Crystal & Space group & Case & Functional & Result \\
\hline
NbV4Si3 & I4/mcm & - & LDA & V/N 13.2 A^3/atom \\
In3P2As & P3m1, #156 & - & LDA & lattice constant a 4.166 Å; c-axis lattice parameter 10.21 Å; density 5.210 g cm⁻³; mean nearest-neighbour (NN) spacing 2.536 Å; minimum interatomic distance 2.522 Å \\
ScLaSi2O7 & C2, #5 & - & HSE06 & computed largest energy gap near the Fermi level 6.566 eV; computed energy gap between occupied and unoccupied states 6.566 eV \\
ScSbGe2Se5 & P3m1, #156 & - & r2SCAN & computed bandgap 0.72 eV \\
In2Te5 & Cmc2_1, #36 & - & PBEsol+D3 & computed bandgap 0.58 eV \\
Zr10Al6O & P-31m & neutral Al-on-Zr antisite (site 3 of 3), 34-atom cell & r2SCAN & DOS within ~0.4 eV of E_F 0.749 states/eV per atom \\
WMo2Te6 & - & isolated sheet & HSE06 & computed bandgap 1.64 eV \\
W2Ta (10-10) surface & P-3m1, #164 & 3.9 Å slab & r2SCAN & computed bandgap 0.00 eV \\